Computed values

β-Si3N4(0001) with 6.0 NH2 and 6.0 NH per nm², surface N atom (bonded to H and Si, and to Si of the adsorbate; donating an H bond to N; level with the adsorbate-free surface's top heavy atom) beside the adsorbed product of the step N-SiH2I* + NH3 → N-SiH2(NH2)* + HI (earlier: SiH2I2 binds at N-H and loses I as HI), coverage 0.67 per nm² by r2SCAN+rVV10 (remark: the product may have lower forms) -> N-H bond distance 1.02 Å, N-Si bond distance 1.73 Å, length of the N-Si bond to the adsorbed species 1.70 Å, length of the hydrogen bond donated to nitrogen, measured between H and the acceptor 1.98 Å